{"compound": "MoCrC2", "space_group": "P-6m2", "method": "r2SCAN", "E_form [eV per atom]": 0.03}
{"compound": "hexagonal dysprosium aluminate (DyAlO3)", "space_group": "P63/mmc", "method": "r2SCAN", "E_form [eV per atom]": -3.55, "experiment": "DyAlO3 (perovskite, Pnma): formation enthalpy = -1794.6 kJ/mol (298 K)"}
{"compound": "cubic nickel germanate (Ni2GeO4)", "space_group": "Fd-3m", "method": "r²SCAN+U", "E_form [eV per atom]": -1.59}
{"compound": "cubic Tl2GaTi(AsO4)3", "space_group": "P213", "method": "r2SCAN", "E_form [eV per atom]": -1.72}
{"compound": "trigonal WB2S4", "space_group": "P3m1", "method": "r²SCAN+rVV10", "E_form [eV per atom]": -0.66}
{"compound": "Cu3Ag3Sn4Si6P12", "space_group": "R3m", "method": "HSE06", "E_form [eV per atom]": -0.16}
{"compound": "orthorhombic PbV2O5", "space_group": "Pmmn", "method": "r²SCAN+U", "E_form [eV per atom]": -2.24}
{"compound": "orthorhombic titanium oxydibromide (TiOBr2)", "space_group": "Imm2", "method": "HSE06+D3", "E_form [eV per atom]": -1.89}
{"compound": "monoclinic LaBeB3O7", "space_group": "Pc", "method": "r²SCAN+rVV10", "E_form [eV per atom]": -3.06}
{"compound": "orthorhombic SnMoO4", "space_group": "Cmmm", "method": "r2SCAN", "E_form [eV per atom]": -1.89}
{"compound": "hexagonal CaAl2", "space_group": "P6/mmm", "method": "r²SCAN+rVV10", "E_form [eV per atom]": -0.28, "experiment": "CaAl2 (Fd-3m): formation enthalpy = -100 kJ/mol"}
{"compound": "AgCuSb2Se4", "space_group": "P-1", "method": "r2SCAN", "E_form [eV per atom]": -0.21}
{"compound": "orthorhombic Mo2O5Cl2", "space_group": "Cmc21", "method": "r2SCAN", "E_form [eV per atom]": -1.81}
{"compound": "orthorhombic InAlF4", "space_group": "Pmc21", "method": "r2SCAN", "E_form [eV per atom]": -3.19}
{"compound": "PrNdW2N6", "space_group": "P21/m", "method": "r²SCANh", "E_form [eV per atom]": -1.12}
{"compound": "Zr5Sb3", "space_group": "P63/mcm", "method": "r2SCAN", "E_form [eV per atom]": -0.77}
{"compound": "orthorhombic Cr2Al4SiB2", "space_group": "Cmmm", "method": "r2SCAN", "E_form [eV per atom]": -0.11}
{"compound": "cubic Sc3SiO", "space_group": "Pm-3m", "method": "PBEsol", "E_form [eV per atom]": -1.58}
{"compound": "tetragonal Co4Pt5", "space_group": "I4/mmm", "method": "r2SCAN", "E_form [eV per atom]": -0.10}
{"compound": "tetragonal Zr2Si2AsSe", "space_group": "P4mm", "method": "r2SCAN", "E_form [eV per atom]": -1.00}
{"compound": "MgAl2S4", "space_group": "I-43d", "method": "r2SCAN", "E_form [eV per atom]": -1.26}
{"compound": "monoclinic YAu8Sc7S16", "space_group": "Pm", "method": "r²SCANh", "E_form [eV per atom]": -1.41}
{"compound": "α-gallium(III) nitride", "method": "r2SCAN", "E_form [eV per atom]": -0.63, "experiment": "formation enthalpy = -160 kJ/mol"}
{"compound": "orthorhombic CoVO4", "space_group": "Cmcm", "method": "r²SCAN+rVV10", "E_form [eV per atom]": -2.02}